DFT results

We ran rev-vdW-DF2 on GaBAsBi [R3m] and found that its average DOS within approximately ±0.2 eV of the Fermi level is 0.382 states/eV per atom.

When rhombohedral HfZr2TiO8 [R3m, No. 160] is calculated with PBEsol, the ΔE_f is -3.4 eV per atom.

We ran LDA on Mn2Te3 [R-3c] (-0.8% biaxial strain in the (0001) plane) and found that its magnetization M is 0.0 μB per atom.

We ran PBEsol on cubic perovskite SrZrO3 (pressure: 1.5 GPa) and found that its lowest optical-branch frequency at the BZ center (negative for an imaginary mode) is -78.08 1/cm.